Within PBEsol ΔSCF on r2SCAN+rVV10 geometries, a C atom (bonded to 3 H and C; one of 2 alike) of intact adsorbed Ru(EtCp)2 on Mo(110) (clean surface) (at a coverage of 0.89/nm²) (remark: not checked against measurements; partly dissociated, with a bond stretched by over 18%) is found to have a core-level C 1s binding-energy shift (relative to C bonded to 3 H and C in gaseous Ru(EtCp)2, after adding the adsorbate-free surface's work function) of -0.97 eV.
A C atom (in C12H15HfS; bonded to H, 2 C and Hf; one of 8 alike) of the adsorbed product of the step O-Hf(MeCp)2(OMe)* + H2S → O-Hf(MeCp)2(SH)* + MeOH (earlier: Hf(MeCp)2Me(OMe) binds at O-H and loses Me as CH4) on α-cristobalite SiO2(101) with 4.9 single silanols per nm² (coverage 0.61 per nm²) was studied in r2SCAN ΔSCF on r2SCAN+rVV10 geometries (remark: not checked against measurements; the product may have lower forms), where its core-level C 1s binding-energy shift (relative to C bonded to H, 2 C and Hf in gaseous Hf(MeCp)2Me(OMe), 1.42, 1.42 and 2.50 Å from its heavy neighbours) equals 0.44 eV, its initial-state part of the C 1s shift (relative to C bonded to H, 2 C and Hf in gaseous Hf(MeCp)2Me(OMe), 1.42, 1.42 and 2.50 Å from its heavy neighbours) equals 1.01 eV and its final-state (screening) part of the C 1s shift (relative to C bonded to H, 2 C and Hf in gaseous Hf(MeCp)2Me(OMe), 1.42, 1.42 and 2.50 Å from its heavy neighbours) equals -0.57 eV.
A C atom (bonded to H, C and N, and to Ru of the surface; one of 2 alike) of intact adsorbed 1,3-dimethylimidazol-2-ylidene on (2×2)-O_hcp/Ru(0001) at θ_O = 0.25 (at a coverage of 0.99/nm²) was studied in RPBE ΔSCF on r2SCAN+rVV10 geometries (remark: not checked against measurements; a bond of the surface opens), where its core-level C 1s binding-energy shift (relative to C bonded to H, C and N in gaseous IMe, after adding the adsorbate-free surface's work function) equals -0.30 eV.
Within r2SCAN ΔSCF on r2SCAN+rVV10 geometries, a C atom (in C6H18N3Zr; bonded to 3 H and N; one of 6 alike) of the adsorbed product of the step O-H* + Zr(NMe2)4 → O-Zr(NMe2)3* + HNMe2 on hydroxylated wurtzite ZnO(0001), with 5.6 bridging OH per nm² (coverage 0.92 per nm²) (remark: not checked against measurements; the slab has an unscreened polarization field; the product may have lower forms) is found to have a C 1s core-level shift relative to C bonded to 3 H and N in gas-phase Zr(NMe2)4 of -2.34 eV, an initial-state term of the C 1s BE shift against C bonded to 3 H and N in tetrakis(dimethylamido)zirconium(IV) vapour of -1.09 eV and a final-state (screening) part of the C 1s shift (relative to C bonded to 3 H and N in gaseous Zr(NMe2)4) of -1.25 eV.
A C atom (in C7H7O; bonded to 2 H, O and C) of reacted benzaldehyde (turned into C7H7O (with H from the slab, on Si)) on Si(100)-(2×1):H with H–Si–Si–H dimers (at a coverage of 0.85/nm²) was studied in r2SCAN ΔSCF on r2SCAN+rVV10 geometries (remark: not checked against measurements; other products may be lower), where its core-level C 1s binding-energy shift (relative to C bonded to H, O and C in gaseous benzaldehyde) equals -2.04 eV, its initial-state part of the C 1s shift (relative to C bonded to H, O and C in gaseous benzaldehyde) equals -0.47 eV and its final-state (screening) part of the C 1s shift (relative to C bonded to H, O and C in gaseous benzaldehyde) equals -1.57 eV.
A C atom (bonded to 3 H and C; one of 4 alike) of intact adsorbed Si(OEt)4 on hydroxylated monoclinic HfO2(-111) surface (2.3 terminal OH/nm², 2.3 bridging OH/nm²) (at a coverage of 0.76/nm²) was studied in r2SCAN ΔSCF on r2SCAN+rVV10 geometries (remark: not checked against measurements), where its core-level C 1s binding-energy shift (relative to C bonded to 3 H and C in gaseous Si(OEt)4) equals -0.70 eV, its initial-state part of the C 1s shift (relative to C bonded to 3 H and C in gaseous Si(OEt)4) equals 0.41 eV and its final-state (screening) part of the C 1s shift (relative to C bonded to 3 H and C in gaseous Si(OEt)4) equals -1.11 eV.
Within RPBE ΔSCF on r2SCAN+rVV10 geometries, a C atom (in C3NiO3; bonded to O and Ni) of reacted Ni(CO)4 (split into C3NiO3 (on Al and Ni) and CO (on Ni)) on clean (110) surface of NiAl (at a coverage of 1.08/nm²) (remark: not checked against measurements; other products may be lower) is found to have a binding-energy shift ΔEb of the C 1s photoemission peak after adding the work function of the surface without adsorbates, taking C attached to O and Ni in gas-phase Ni(CO)4 as zero of -3.09 eV.
A C atom (in C6H19AlN3; bonded to 3 H and N; C-N 1.45 Å; one of 4 alike) of reacted Al(NMe2)3 (turned into C6H19AlN3 (with H from the slab, on Al and O)) on amorphous Al2O3 with a surface OH density of 7.2 nm⁻² (at a coverage of 0.90/nm²) was studied in r2SCAN ΔSCF on r2SCAN+rVV10 geometries (remark: not checked against measurements; one small patch, and a learned potential made the glass; the surface is metastable, as it has a lower form; other products may be lower), where its C 1s binding energy shift relative to C bonded to 3 H and N in gas-phase Al(NMe2)3 equals 0.15 eV, its initial-state part of the C 1s shift (relative to C bonded to 3 H and N in gaseous Al(NMe2)3) equals 0.89 eV and its final-state (screening) part of the C 1s shift (relative to C bonded to 3 H and N in gaseous Al(NMe2)3) equals -0.74 eV.